{"compound": "4H-SiC", "space_group": "P63mc", "system": "(P_Si–O_C) defect complex, 4H polytype, charge +2, Cs symmetry, atom: the defect's P, with 3 C as neighbours", "method": "r²SCAN", "largest principal self-force constant with all other atoms frozen [eV/Å²]": 30.6, "on-site IFC (intermediate axis, other atoms fixed) [eV/Å²]": 30.6, "on-site force constant along the softest direction (all other atoms fixed) [eV/Å²]": 12.7}